First-principles data

BaSrPdO3 (barium strontium palladium oxide) (space group Imm2, orthorhombic) / r2SCAN / refractive index for polarisation parallel to the a-axis: 2.109 / n_b: 2.521 / index of refraction for c-polarized light: 2.317
AgC4N3 (space group Ima2) / r2SCAN / refractive index for polarisation parallel to the a-axis: 1.975 / n_b: 1.627 / index of refraction for c-polarized light: 1.897
AgC12N2H8Cl (space group C2, monoclinic) / r2SCAN / index of refraction (polarization at polar angle 27° from z, azimuth 0° from x): 1.592 / n_b: 1.916 / index of refraction (polarization at polar angle 63° from z, azimuth 180° from x): 2.116
CuGa3P2Se2 (space group P-4m2, tetragonal) / r2SCAN / ordinary index of refraction n_o (E ⊥ c): 3.044 / index of refraction for c-polarized light: 3.114
AsCaMgPSr (space group Cmc2_1, orthorhombic) / r2SCAN and r2SCAN+rVV10 / refractive index for polarisation parallel to the a-axis: 2.712 / n_b: 2.686 / index of refraction for c-polarized light: 2.728
β-F6Na2Th / r2SCAN / ordinary index of refraction n_o (E ⊥ c): 1.496 / index of refraction for c-polarized light: 1.543
CuAlBr4 (copper aluminum bromide) (space group P-42c, tetragonal) / r2SCAN and r2SCAN+rVV10 / ordinary index of refraction n_o (E ⊥ c): 1.857 / index of refraction for c-polarized light: 1.903
S2Se4W3 (space group P-6m2, hexagonal) / r2SCAN / ordinary index of refraction n_o (E ⊥ c): 3.705 / index of refraction for c-polarized light: 2.302